DFT results

When CaMg₃H₈ in Immm (under 3 GPa) is calculated with PBEsol, the longest H bond length in the first coordination shell is 2.313 Å and the relative change in volume ΔV/V0 is -5.821 %.
When ZrSiN₂O in P2₁ is calculated with PBE, the theoretical density is 3.373 g/cc, the average nearest-neighbour interatomic distance is 1.756 Å, the lattice parameter a is 5.937 Å, the lattice parameter b is 5.114 Å, the unit cell dimension c is 6.009 Å and the lattice angle β of the conventional cell is 118.2 deg.